lanthanum yttrium sulfide (LaY$_{3}$S$_{6}$) [P2$_{1}$/m], T = 600 K by r²SCAN => grain-interior phonon thermal conductivity parallel to a at 100 nm grain size 1.1 W/(m·K), lattice contribution to the thermal conductivity along b within one grain of size 100 nm 1.9 W/(m·K), phonon thermal conductivity in the c direction inside one 100 nm grain 1.4 W/(m·K)
lanthanum rhodium nitride (La$_{2}$RhN$_{3}$) [Immm] by r²SCAN => phonon cutoff energy 100 meV
potassium manganese chromium oxide (K$_{3}$MnCrO$_{8}$) [R3m] by r²SCAN => constant-volume specific heat (Cv, 298 K) 0.700 J/(g K)
monoclinic GeAs by r²SCAN with spin–orbit coupling (remark: The undoped crystal's own electrons and holes change the coefficient by 10 μV/K or more up to 10¹⁹ per cm³ at 900 K, and the second set's often at heavier doping and lower temperature too. Those values hang on the gap, and on giving electrons and holes the same relaxation time. r2SCAN usually makes a gap too narrow. HSE06 gives these bands a gap of 0.93 eV) => undoped electrical conductivity over relaxation time along the best-conducting direction at 600 K 0.012 ×10¹⁸ per Ω m s, undoped electrical conductivity over relaxation time along the best-conducting direction at 900 K 0.22 ×10¹⁸ per Ω m s, intrinsic conductivity per relaxation time σ/τ at 600 K along the second most conductive axis 0.0095 ×10¹⁸ per Ω m s, intrinsic conductivity per relaxation time σ/τ at 900 K along the second most conductive axis 0.18 ×10¹⁸ per Ω m s, electrical conductivity divided by relaxation time (undoped, third-best conducting axis, 600 K) 0.0055 ×10¹⁸ per Ω m s, electrical conductivity divided by relaxation time (undoped, third-best conducting axis, 900 K) 0.10 ×10¹⁸ per Ω m s
rubidium dysprosium oxide (RbDyO$_{2}$) [R$\bar{3}$m], T = 300 K by r²SCAN => lattice thermal conductivity 8.0 W/(m·K), phonon thermal conductivity of the isotopically pure crystal 8.1 W/(m·K), κ$_{lat}$ (grain size 100 nm) 6.0 W/(m·K), phonon thermal diffusivity D$_{ph}$ 3.8 mm²/s, constant-volume heat capacity 2.13 MJ/(m³ K), anharmonic linewidth/frequency (heat-capacity-weighted, %) 1.8
SmCrTeO$_{6}$ [P$\bar{3}$1c] by r²SCAN+U (remark: 4f levels left out) => E$_{hull}$ 0.0 meV per atom, calculated density 6.17 g/cm^3, μ$_{net}$ without 4f moments 0.00 μB per formula unit, formation energy E$_{f}$ calculated with spin–orbit coupling (SOC) -2.382 eV atom⁻¹
barium tantalum oxide (BaTa$_{2}$O$_{6}$) [P$\bar{3}$1m], free holes by r²SCAN with spin–orbit coupling => thermoelectric power (TEP) at 300 K with doping of 1e+18 per cubic centimetre 517 μV K⁻¹, thermoelectric power (TEP) at 300 K with doping of 1e+19 per cubic centimetre 321 μV K⁻¹, thermoelectric power (TEP) at 300 K with doping of 1e+20 per cubic centimetre 145 μV K⁻¹, thermoelectric power (TEP) at 300 K with doping of 1e+21 per cubic centimetre 80 μV K⁻¹
zircon-type DyVO$_{4}$, free holes by HSE => thermoelectric power (TEP) at 900 K with doping of 1e+18 per cubic centimetre 876 μV K⁻¹, thermoelectric power (TEP) at 900 K with doping of 1e+19 per cubic centimetre 678 μV K⁻¹, thermoelectric power (TEP) at 900 K with doping of 1e+20 per cubic centimetre 479 μV K⁻¹, thermoelectric power (TEP) at 900 K with doping of 1e+21 per cubic centimetre 284 μV K⁻¹
YAuTe2 [Ima2] by r²SCAN and r²SCAN+rVV10 => static dielectric constant ε$_{0}$ 28.8
strontium oxide (SrO$_{3}$) [Aea2], conduction electrons by r²SCAN with spin–orbit coupling => thermoelectric power (TEP) at 300 K with doping of 1e+18 per cubic centimetre -526 μV K⁻¹, thermoelectric power (TEP) at 300 K with doping of 1e+19 per cubic centimetre -330 μV K⁻¹, thermoelectric power (TEP) at 300 K with doping of 1e+20 per cubic centimetre -150 μV K⁻¹, thermoelectric power (TEP) at 300 K with doping of 1e+21 per cubic centimetre -43 μV K⁻¹
AlSiAsS [P3m1], T = 300 K by r²SCAN+rVV10 => phonon frequency at which cumulative κ$_{lat}$ reaches 50% of the total 71 cm^-1, phonon frequency at which cumulative κ$_{lat}$ reaches 90% of the total 135 cm^-1
half-Heusler LaPdBi by r²SCAN+rVV10 => constant-volume specific heat (Cv, 298 K) 0.161 J/(g K)
Yb-Au-Bi compound YbAuBi [P6$_{3}$mc] by r²SCAN with spin–orbit coupling (remark: The undoped crystal's own electrons and holes change the coefficient by 10 μV/K or more up to 10²¹ per cm³ at 300 K, up to 10²¹ at 600 K and up to 10²¹ at 900 K, and the second set's often at heavier doping and lower temperature too. Those values, of which some even have their sign reversed, hang on the overlap, and on giving electrons and holes the same relaxation time. r2SCAN can close a real gap) => a-axis Seebeck coefficient α$_{a}$ (undoped, T = 300 K) -91 μV K⁻¹, a-axis Seebeck coefficient α$_{a}$ (undoped, T = 600 K) -106 μV K⁻¹, a-axis Seebeck coefficient α$_{a}$ (undoped, T = 900 K) -93 μV K⁻¹, S$_{c}$ (undoped, 300 K) -72 μV K⁻¹, S$_{c}$ (undoped, 600 K) -104 μV K⁻¹, S$_{c}$ (undoped, 900 K) -108 μV K⁻¹
magnesium tantalum nitride (MgTaN$_{2}$) [I4$_{1}$/amd] by r²SCAN => percent change in lattice parameter a per 1% change in volume 0.29, Δc/c (%) per 1% ΔV/V 0.43
cubic CaTiO$_{3}$ [Pm$\bar{3}$m], conduction electrons by r²SCAN with spin–orbit coupling => (PF/τ)_max (300 K) 22 ×10¹⁰ W/(m K² s), (PF/τ)_max (600 K) 64 ×10¹⁰ W/(m K² s), (PF/τ)_max (900 K) 100 ×10¹⁰ W/(m K² s)
rubidium vanadium chloride (RbVCl$_{3}$) [P6$_{3}$/mmc] by r²SCAN+U+rVV10 => d$_{NN}$(V–Cl) 2.48 Å, d$_{NN}$(Rb–Cl) 3.49 Å
beta-GaO(OH) [Pmn2$_{1}$], conduction electrons by HSE06 with spin–orbit coupling => thermoelectric power (TEP) at 900 K with doping of 1e+18 per cubic centimetre -489 μV K⁻¹, thermoelectric power (TEP) at 900 K with doping of 1e+19 per cubic centimetre -294 μV K⁻¹, thermoelectric power (TEP) at 900 K with doping of 1e+20 per cubic centimetre -122 μV K⁻¹
pekovite (SrSi$_{2}$B$_{2}$O$_{8}$) by r²SCAN => direction-averaged coefficient of linear thermal expansion (CLTE) at 300 K 4.6 ppm/°C, average linear thermal expansion coefficient between 300 and 1000 K 6.3 ppm/°C, mean linear CTE at 300 K (full QHA) 4.7 ppm/°C, mode-averaged Grüneisen parameter ⟨γ⟩ at T = 300 K 0.60, rate of pressure rise with temperature at constant volume at 300 K 1.3 MPa/K, ΔV$_{ZP}$/V$_{static}$ 0.86 % of volume
CdO [R3m], electrons by r²SCAN with spin–orbit coupling (remark: The undoped crystal's own electrons and holes change the coefficient by 10 μV/K or more up to 10¹⁸ per cm³ at 300 K, up to 10¹⁸ at 600 K and up to 10¹⁹ at 900 K, and the second set's often at heavier doping and lower temperature too. Those values hang on the gap, and on giving electrons and holes the same relaxation time. r2SCAN usually makes a gap too narrow. HSE06 gives these bands a gap of 1.05 eV) => maximum PF/τ at 600 K with a Seebeck coefficient of at least 100 μV/K in magnitude 2.5 ×10¹⁰ W/(m K² s), maximum PF/τ at 900 K with a Seebeck coefficient of at least 100 μV/K in magnitude 5.0 ×10¹⁰ W/(m K² s)
LaAlTe2 [Pm] by r²SCAN+rVV10 => rms atomic displacement of lanthanum per Cartesian direction at 298 K 0.083 Å, rms atomic displacement of aluminum per Cartesian direction at 298 K 0.113 Å, rms atomic displacement of tellurium per Cartesian direction at 298 K 0.092 Å
GeP7 [P21/c], holes by HSE06 with spin–orbit coupling => thermoelectric power (TEP) at 300 K with doping of 1e+18 per cubic centimetre 444 μV K⁻¹, thermoelectric power (TEP) at 300 K with doping of 1e+19 per cubic centimetre 250 μV K⁻¹, thermoelectric power (TEP) at 300 K with doping of 1e+20 per cubic centimetre 90 μV K⁻¹, thermoelectric power (TEP) at 300 K with doping of 1e+21 per cubic centimetre 23 μV K⁻¹
TbCu(SO4)(OH)3 [Pnma] by r²SCAN => rms displacement of O along the a axis at 298 K 0.118 Å, rms displacement of O along the b axis at 298 K 0.123 Å, O c-axis RMS displacement at 298 K 0.112 Å
Pd(BF4)F [P4/n] by r²SCAN (remark: without LO-TO splitting) => highest-frequency Γ mode without LO–TO splitting 1048 cm^-1
CaMg$_{3}$Si$_{4}$O$_{12}$ [C2] by r²SCAN => rms atomic displacement of calcium per Cartesian direction at 0 K 0.047 Å, rms atomic displacement of magnesium per Cartesian direction at 0 K 0.051 Å, rms atomic displacement of silicon per Cartesian direction at 0 K 0.040 Å, rms atomic displacement of oxygen per Cartesian direction at 0 K 0.054 Å